Calculated properties

fluorosilicate glass (SiOF) with 7% F (modelled as Si36F8O68), one Xe atom, at one cell's bottleneck, in a ring of 10 Si and 10 O atoms, centred 1.55 Å from the nearest atom of the undisturbed glass, closest contact Xe to F 2.80 Å, at the transition state
functional: r2SCAN+rVV10
remark: the glass is a bond-switching model
Bader atomic charge Q(Xe): 0.08 e
maximum host-atom displacement: 1.26 Å
glass strain energy: 1.20 eV

non-crystalline GeSe2, one Xe atom, at the top of the barrier in one periodic cell's bottleneck, closest contact 3.29 Å between Xe of the gas and Se of the glass, opening centred 2.04 Å from the nearest atom of the undisturbed structure
functional: r2SCAN+rVV10
remark: a learned potential made the glass; the top is approximate, as no saddle converged
Bader atomic charge Q(Xe): 0.02 e
maximum host-atom displacement: 1.36 Å
glass strain energy: 0.94 eV